DFT results

Crystal & System & Functional & Remark & Binding energy of the W 4f7/2 photoemission line (zero at the Fermi level, calibrated using one measured line) [eV] & ΔBE(W 4f7/2) vs. the substrate peak [eV] \\
\hline
bare W(110) & surface W atom (bonded to 10 W, and to Br of the adsorbate; level with the adsorbate-free surface's top heavy atom; one of 4 alike) beside reacted TiBr4 (split into Br2Ti (on W) and 2 × Br (on W)), coverage 0.88 per nm² & PBEsol ΔSCF on r²SCAN+rVV10 geometries & its lab check passed, but had no case like this; other products may be lower & 31.22 & -0.17 \\